DFT results

Compound	Case	Functional	Remark	Result
GeCl(OH)⁻ + OH dissociation channel of gas-phase GeCl(OH)$_2$⁻	-	ωB97M-V//ωB97X-D3(BJ)	not checked against measurements	D(0 K) 4.39 eV
Be-doped wurtzite ZnO with Be on 25% of cation sites	(0001) film at +2% biaxial strain, one quasi-random Zn36Be12O48 cell, single domain	r2SCAN+rVV10	this method missed its lab check	d33,f (clamped film, out-of-plane) 7.06 pm/V
α-cristobalite SiO2(101) with 4.9 single silanols per nm²	C atom (in C4H12NOSi; bonded to 3 H and N; one of 2 alike) of the adsorbed product of the step O-SiMe2(NMe2)* + N2O → O-SiMe(NMe2)(OMe)* + N2 (earlier: SiMe2(NMe2)2 binds at O-H and loses NMe2 as HNMe2), coverage 0.61 per nm²	HSE06 ΔSCF on r2SCAN+rVV10 geometries	its lab check passed, but had no case like this; the product may have lower forms	C 1s binding energy (referenced to the vacuum level of the adsorbate-free surface, calibrated to one measured line) 291.38 eV
Sb-doped m-ZrO$_2$ (P21/c), 6.25 cat% Sb, with 1.56% compensating O vacancies	stress-free, one quasi-random Zr30Sb2O63 cell	HSE06 on r2SCAN+rVV10 geometries	not checked against measurements	highest occupied energy level vs. that of the polar Pca2_1 polymorph, aligned on the anions 0.06 eV; conduction band edge relative to that of the polar Pca21 phase, with levels aligned at the anions -0.18 eV
tetragonal (P42/nmc) HfO$_2$ co-doped with 3.12 at.% Al and 3.12 at.% Ta (cation basis)	stress-free, one quasi-random Hf30AlTaO64 cell	DFT-r2SCAN	not checked against measurements; the tetragonal cell is distorted, and is tetragonal only on average; the cell is held, and may deform if free	one third of the trace of the optical dielectric tensor 4.62
interstitially incorporated Hg in amorphous Pd$_{78}$Cu$_6$Si$_{16}$	relaxed from the largest voids, mean over sites	PBEsol on r2SCAN geometries	not checked against measurements; a learned potential made the glass	solution energy referenced to bulk Hg 0.29 eV; insertion energy at the transition state of the easiest hop, with respect to bulk Hg 1.08 eV
reaction Ni(CH2CHCH2)(Cp)* → Ni(cyclo[CCHCHCHCH])(CH2CHCH2)* + H* on Al/Ni-terminated NiAl(110) precovered with 0.6 Ni(Cp) per nm²	1.64 nm² cell	rev-vdW-DF2	this method puts whole depositions too far uphill	reaction energy with each species adsorbed separately -0.77 eV
gas-phase abstraction Rh(acac)3 + OH → Rh(CH3C(O)CHC(CH2)O)(acac)2 + H2O	acac: acetylacetonate	PW6B95-D3(BJ)//ωB97X-D3(BJ)	the same calculation in ωB97M-V missed its lab check on activation energies	activation enthalpy at 298 K relative to the separated reactants on the doublet surface -18.1 kJ/mol
electron-impact cracking of TiFCl$_3$ gas to TiFCl$_2$⁺ + Cl + 2e⁻	-	CCSD(T)//ωB97X-D3(BJ)	not checked against measurements; some of this molecule's thresholds have a large triples correction	thermochemical onset at 0 K 13.03 eV
(110) MgF$_2$	reaction Mg* + 2 F* → Mg vacancy + MgF2(g) at a top Mg atom (originally bonded to 5 F), 1.58 nm² cell	rev-vdW-DF2//r2SCAN+rVV10	not checked against measurements	energy cost of releasing the etch product from the surface into the gas phase 5.42 eV
amorphous InGaZnO_x (In/Ga/Zn molar ratio 4/2/3)	In atom (bonded to 4 O; 3.39 Å from the defect) at an O vacancy (charge +2; the missing O was bonded to 2 In, 1 Ga and 1 Zn; nearest metals In at 2.0 Å, Zn at 2.3 Å, Ga at 2.3 Å, In at 2.7 Å and In at 3.4 Å)	HSE06 on r2SCAN geometries	such values missed their lab check, which had only other elements; a learned potential made the glass; the structure isn't a minimum in HSE06	C_Q (e²qQ/h) of ¹¹⁵In -182 MHz
clean Ir(111) surface after uptake of 1.3 Cl atoms/nm²	reaction 1/2 Cl2(g) → Cl(surface), 0.76 nm² cell	RPBE//r2SCAN+rVV10	r2SCAN+rVV10 missed its lab check	avg. reaction energy, zero to current coverage -1.25 eV